When C17H16ClCuN3O2 (space group P21, monoclinic) is calculated with r2SCAN+rVV10, the magnetic moment at the Cu site is 0.63 μ_B and the magnetic moment at the Cl site is 0.07 μ_B. We ran r²SCAN on the rubidium actinium plutonium oxide Rb4Ac3PuO8 (space group R-3m, rhombohedral) and found that its magnetic moment at the Pu site is 4.45 μ_B. We ran r2SCAN+U on CoMn2Fe3(PO4)6 (space group P1, triclinic) and found that its magnetic moment at the Co site is -2.99 μ_B. When LaNpN2Te (space group Cmcm, orthorhombic) is calculated with r²SCAN, the magnetic moment at the Np site is 1.95 μ_B, the magnetic moment at the N site is -0.16 μ_B and the magnetic moment at the Te site is -0.04 μ_B.